Calculated properties

Q: What does HSE06 give for the complex formed by an In substitutional on Sn and a Sb substitutional on Sn (In_Sn–Sb_Sn) in cassiterite (tin dioxide) (charge +1, spin 1/2, about Cs symmetry, nucleus: Sn with 6 O at 1.99 to 2.15 Å, 2.15 Å from the atom with the most spin) (remark: the isotropic part lacks core polarization)?
A: The principal ¹¹⁹Sn hyperfine coupling constant of smallest magnitude is 108 MHz, the intermediate-magnitude principal value of the ¹¹⁹Sn hyperfine tensor is 112 MHz and the A(¹¹⁹Sn) principal value (largest in magnitude) is 124 MHz.